Calculated properties

r2SCAN run on YThN2 (No. 123) finished: density ρ = 8.99 g/cm³, E_hull (compound itself excluded from the hull) = 28 meV per atom, energy of cohesion = 6.73 eV per atom, DOS(E_F) = 0.26 per eV per atom
r2SCAN run on Rh4Zn3Sb (Im-3m) finished: density ρ = 10.70 g/cm³, E_hull (compound itself excluded from the hull) = 11 meV per atom, energy of cohesion = 4.09 eV per atom, DOS(E_F) = 0.23 per eV per atom
r2SCAN+rVV10 run on DyICl2 (No. 63) finished: density ρ = 5.42 g/cm³, E_hull (compound itself excluded from the hull) = 36 meV per atom
r2SCAN+rVV10 run on Bi2S3 (P21/c) finished: density ρ = 6.68 g/cm³, E_hull (compound itself excluded from the hull) = 98 meV per atom, energy of cohesion = 3.22 eV per atom [experiment: Bi2S3 (Pnma): cohesive energy 2.89 eV per atom (heats of formation); Bi2S3 (bismuthinite, Pnma): density 6.78 g/cm³ (natural mineral)]
r2SCAN+rVV10 run on spinel CdIn2S4 finished: density ρ = 4.86 g/cm³, E_hull (compound itself excluded from the hull) = -43 meV per atom, energy of cohesion = 3.51 eV per atom [experiment: density 5 g/cm³]
r2SCAN+rVV10 run on Bi3Te2Se2 (No. 12) finished: density ρ = 7.51 g/cm³, E_hull (compound itself excluded from the hull) = 78 meV per atom, energy of cohesion = 2.85 eV per atom, DOS(E_F) = 0.38 per eV per atom
r2SCAN+rVV10 run on AgIn2PS2 (No. 119) finished: density ρ = 4.85 g/cm³, E_hull (compound itself excluded from the hull) = 44 meV per atom, energy of cohesion = 3.50 eV per atom
r2SCAN+U run on kambaldaite (NaNi4(CO3)3(OH)3·3H2O) finished: density ρ = 3.20 g/cm³, E_hull (compound itself excluded from the hull) = 1 meV per atom [experiment: density 3.193 g/cm³ (kambaldaite, calculated from measured cell, X-ray density)]